Compound & Space group & Theory & Energy of formation [eV per atom] \\
\hline
trigonal CrNpMoO$_{6}$ & P$\bar{3}$1c & r²SCAN+U & -2.59 \\
orthorhombic LiSeH & Ama2 & r2SCAN meta-GGA & -0.74 \\
tetragonal Hf$_{5}$Fe$_{4}$Ru & P4/mmm & r2SCAN meta-GGA & -0.28 \\
rhombohedral Ca$_{4}$PdPt$_{2}$ & R$\bar{3}$m & r2SCAN meta-GGA & -0.84 \\
hexagonal Zr$_{6}$InSn & P$\bar{6}$m2 & r2SCAN meta-GGA & -0.34 \\
CuNpI6 & C2/m & r²SCAN+U+rVV10 & -0.72 \\
orthorhombic Ti$_{6}$Mo$_{5}$Ni & Cmmm & r2SCAN meta-GGA & -0.10 \\
triclinic Mg$_{2}$In & P$\bar{1}$ & r2SCAN meta-GGA & -0.11 \\
hexagonal FrLaS$_{2}$ & P6$_{3}$/mmc & r²SCAN+rVV10 & -2.15 \\
Sc2Cr2Ge2C & I4/mmm & r2SCAN meta-GGA & -0.56 \\
rhombohedral Th$_{3}$Pd$_{4}$ & R$\bar{3}$ & r2SCAN meta-GGA & -0.82 \\
tetragonal Zr$_{6}$TiNb & I4/mmm & r2SCAN meta-GGA & 0.09 \\